Calculations on an O atom (neighbours Ga at 1.84 Å (which has 4 O), Ga at 1.86 Å (4 O), Zn at 2.01 Å (4 O); 2.18 Å from the defect) at an O vacancy (charge +2; the missing O was bonded to 2 Ga and 1 Zn; nearest metals Ga at 2.0 Å, Ga at 2.3 Å, Ga at 2.6 Å, Zn at 2.7 Å and In at 3.4 Å) in amorphous oxide with a metal composition of In:Ga:Zn = 1:4:1 with HSE06 on r2SCAN geometries (remark: such values missed their lab check; a learned potential made the glass; includes a lasting rearrangement of the glass) yield an oxygen-17 quadrupolar coupling C_Q of 3.95 MHz and an asymmetry parameter of the nuclear quadrupole interaction of 0.30.
With r2SCAN+rVV10, we obtain for Si2H6(ads) on bare monoclinic-phase HfO2(001) (coverage 0.95 per nm², intact) (remark: the surface is metastable, as it has a lower form; at best metastable, as a reacted form is lower in r2SCAN+rVV10; a bond of the surface opens) a length of the shortest adsorbate-to-surface Si-Hf bond of 2.94 Å, a length of the shortest adsorbate-to-surface H-Hf bond of 2.04 Å, a length of the shortest adsorbate-to-surface Si-O bond of 1.70 Å, a maximum adsorption-induced Si–H bond length change of 0.220 Å and a largest Si-Si bond length change upon adsorption of -0.004 Å.
With ωB97M-V/SMD//B3LYP-D4, we obtain for the first intermediate of Si-Ge bond rupture in SiH2(OH)-GeH3 (cluster representation of SiGe) by OH⁻ and N(CH3)4⁺ in water (3 further explicit waters, etchant at 1 mol/L, its parts already together, associative path; at this point: adduct) a Si(central)–Ge(leaving) Wiberg index of 0.62, an IAO charge on the central Si atom of 1.12 e and an IAO charge q(Ge) of the leaving atom of -0.11 e.
With DD-PBE0 on HSE06 geometries, we obtain for a complex of silicon replacing aluminum and an aluminum vacancy in wurtzite aluminium nitride (charge -1, spin 1/2, about C1 symmetry, nucleus: Al with 4 N at 1.87 to 1.90 Å, 1.87 Å from the atom with the most spin, the lower in isotropic coupling's size of 2 such) (remark: the isotropic part lacks core polarization) an isotropic hyperfine parameter a for ²⁷Al of -28.3 MHz and a ²⁷Al anisotropic hyperfine constant b (A∥ = a + 2b) of 1.29 MHz.
With r2SCAN+rVV10 on r2SCAN geometries, we obtain for Ta_i in amorphous Al2O3 (charge 0, mean over cells) (remark: not checked against measurements; a learned potential made the glass; a lower path may be missing) a barrier for 10 Å migration out of its deepest site of 4.78 eV.
With HSE06 ΔSCF on r2SCAN+rVV10 geometries, we obtain for a surface O atom (bonded to H and 2 La; donating an H bond to S; 0.1 Å below the adsorbate-free surface's top heavy atom; one of 2 alike) beside reacted H2S (split into SH (on La) and H (on O)) on (0001)-oriented hexagonal La2O3 with a hydroxylated surface carrying 10.0 OH sites per nm² (coverage 0.83 per nm²) (remark: its lab check passed, but had no case like this; one of several forms of this termination; the surface is metastable, as it has a lower form; the substrate's O line converged slowly; other products may be lower; a little less sure, as it converged slowly) an O 1s BE shift from the substrate signal of 1.51 eV.
Calculations on O-site Cl in amorphous In-Ga mixed oxide ([In]:[Ga] = 1:5) (mean over sites) with HSE06 hybrid DFT (remark: a learned potential made the glass; not checked against measurements; the sites that gave a value needn't be typical) yield an energy of the oxygen vacancy filling reaction with half a molecule of Cl2 (defect charge +2 unfilled and +1 filled, Fermi level at the conduction band minimum, negative if favoured) of -2.17 eV.
Calculations on Hg on Al's site in alpha-Al2O3 in R-3c (charge 0, spin 1/2, about C1 symmetry, nucleus: Al with 6 O at 1.84 to 1.97 Å, 1.89 Å from the atom with the most spin) with PBEsol on HSE06 geometries yield a ²⁷Al nuclear quadrupole coupling constant (NQCC) of -2.83 MHz and a site spin magnetisation (Voronoi-cell integration) of -0.002 electrons.
With rev-vdW-DF2//r2SCAN+rVV10, we obtain for the reaction O-H* + O-La(C5H5)2* → (O)2La(C5H5)* + CpH (later ligand exchange; following O-H* + LaCp3 → O-La(C5H5)2* + CpH; the grafted La is bonded to one O and two OH of the surface) on amorphous SiO2 with 4.1 OH per nm² (1.45 nm² cell) (remark: r2SCAN+rVV10 missed its lab check on barriers; a higher saddle may lie on the way; one patch of a glass that a learned potential made) an activation energy of 0.77 eV, a reverse barrier from the adsorbed products of 0.82 eV and an overall Ea (max. rise from any state to a later state, incl. desorption) of 0.78 eV.
Calculations on solid Al2(tBu)4(CH5N2)2 (CH5N2 has SMILES CN[NH-]) (molecular crystal, space group P21/c, 4 formula units per primitive cell, hypothetical packing copied from the Ga analogue) with rev-vdW-DF2 yield a volumetric mass density of 1.081 g cm⁻³ and a unit-cell length along the unique axis of 12.280 Å.
With DFT (PBEsol), we obtain for the Cr adatom on single-layer 1T-ZrS2 (remark: the same calculation in r2SCAN+rVV10 missed its lab check on metal adatoms; a closer site of lower spin may have been missed) an adatom binding energy relative to the free atom (negative = bound) of -3.553 eV.
Calculations on the reaction P-O + HCl → P-Cl + H-O of one molecule with one P-O bond in B- and P-doped silica glass with B:P:Si = 3:2:14 (simulated as Si28B6P4O75) (at one 1.56 Å bond picked for a low transition state, with the attacked P bonded to 4 O, and the leaving O to 1 P and 1 Si at an angle of 134° to the bond) with transition-state theory on r2SCAN+rVV10 (remark: not checked against measurements; the glass is a bond-switching model; other bonds change too; the highest of 2 saddles; no tunnelling or back reaction) yield a base-10 logarithm of the ZPE-inclusive rate prefactor in s⁻¹ at 25 °C of 13.2, a base-10 logarithm of the ZPE-inclusive rate prefactor in s⁻¹ at 400 °C of 13.1 and a base-10 logarithm of the ZPE-inclusive rate prefactor in s⁻¹ at 900 °C of 13.0.
With a mean-field microkinetic model on r2SCAN+rVV10//rev-vdW-DF2 (worse than guessing on published processes), we obtain for thermal ALD of ZrSi2 on Si-terminated ZrSi2(021) (axes c < a < b) from ZrF4, then Si2Cl6, then H2 (doses: 10 Pa for 2 s then 100 Pa for 10 s then 100 Pa for 10 s, with 5 s purges) (remark: this model missed its lab check; some by-products' volatility is assumed; no growth of ZrSi2; that may be false, as this functional puts deposition too far uphill) a net Si growth per cycle at 200 °C of 0.00 atoms/nm², a net Zr growth per cycle at 200 °C of 0.00 atoms/nm², a net Si growth per cycle at 400 °C of 0.069 atoms/nm² and a net Zr growth per cycle at 400 °C of 0.069 atoms/nm².
Calculations on the aqueous cleavage of the Ti-N bond of Ti(NH2)3-NHTi(NH2)3 (a cluster model of a nitrogen-rich nitride of Ti) by HF with H3O⁺ (3 further explicit waters, etchant at 1 mol/L, its parts already together, a path on which the metal first binds the new group) with B3LYP-D4/C-PCM (remark: this method missed its lab check; the metal has fewer neighbors than in many solids, so may react far more easily than its film; the metal may hold too few waters; ωB97M-V's barriers on metals are below measured ones; forms with a further bridge, which can be much lower, were left out) yield a free energy rise between the two structures that determine the ωB97M-V barrier (25 °C) of 34.9 kJ mol⁻¹.
With r2SCAN+rVV10//rev-vdW-DF2, we obtain for the reaction RuO4* → RuO3* + O* on Ru/Si-terminated CsCl-type RuSi(110) precovered with 12.3 O per nm² (0.97 nm² cell) (remark: the same calculation in rev-vdW-DF2 missed its lab check on clean surfaces' barriers; the layer has a lower arrangement that the search missed; the barrier may be too high, as the path starts above the reactants' lowest state; the surface itself rearranges; the layer rearranges into a higher form than its reference, and a lower one may exist; the search may have missed a lower arrangement of the layer; may include a further rebuilding of the surface; an earlier saddle may be higher) a ΔETS relative to the clean surface (gas-phase reference for both) of -0.40 eV.
Calculations on planar-constrained hexagonal h-GaN with 8.33% of the cations replaced by Be and 8.33% by Si (stress-free, one quasi-random Ga40Be4Si4N48 cell) with r2SCAN+rVV10 (remark: not checked against measurements) yield a relative energy (wurtzite phase = 0) of 458.7 meV per formula unit.